DFT results

According to DFT (r2SCAN), an O atom (bonded to 1 In, 1 Ga and 1 Zn; 3.18 Å from the defect) at an O vacancy holding one H (charge +1; as H on metal; the missing O was bonded to 2 Ga and 1 Zn; nearest metals Ga at 1.9 Å, Zn at 2.4 Å, Ga at 2.9 Å, Ga at 3.0 Å and In at 3.5 Å) in amorphous InGaZnO4 (remark: such values missed their lab check; a learned potential made the glass) has a quadrupole coupling C_Q of ¹⁷O of 6.23 MHz and a field-gradient asymmetry η of 0.38.